First-principles data

GdInTe2 (space group R-3m) by r²SCAN + SOC -> magnetocrystalline anisotropy energy per unit volume 0.050 MJ/m³, E$_{MAE}$ 0.042 meV per magnetic atom
MnLi$_{2}$S$_{3}$ (space group C2/m, no. 12) by r²SCAN + SOC -> magnetocrystalline anisotropy energy per unit volume 0.0049 MJ/m³, E$_{MAE}$ 0.0029 meV per magnetic atom
CoFeLa$_{2}$ (space group R3m, no. 160) by r²SCAN + SOC -> magnetocrystalline anisotropy energy per unit volume -0.081 MJ/m³, E$_{MAE}$ -0.026 meV per magnetic atom
CuCo$_{4}$Ti$_{3}$ (space group R$\bar{3}$m, no. 166) by r²SCAN + SOC -> magnetocrystalline anisotropy energy per unit volume 0.14 MJ/m³, E$_{MAE}$ 0.023 meV per magnetic atom
FeTiSi (space group P$\bar{6}$2m, no. 189) by r²SCAN + SOC -> magnetocrystalline anisotropy energy per unit volume -0.26 MJ/m³, E$_{MAE}$ -0.063 meV per magnetic atom
ZnNi$_{8}$Co$_{2}$ (space group C2/m, no. 12) by r²SCAN + SOC -> magnetocrystalline anisotropy energy per unit volume 0.085 MJ/m³, E$_{MAE}$ 0.0063 meV per magnetic atom, anisotropy field 0.25 T, dimensionless magnetic hardness (κ) 0.38, theoretical (BH)_max 122 kJ/m³
Zr2TiAl3 (space group P63/mmc) by r²SCAN + SOC -> magnetocrystalline anisotropy energy per unit volume 0.049 MJ/m³, E$_{MAE}$ 0.034 meV per magnetic atom
PdCoSr$_{2}$N (space group P4/mmm, no. 123) by r²SCAN + SOC -> magnetocrystalline anisotropy energy per unit volume -0.75 MJ/m³, E$_{MAE}$ -0.48 meV per magnetic atom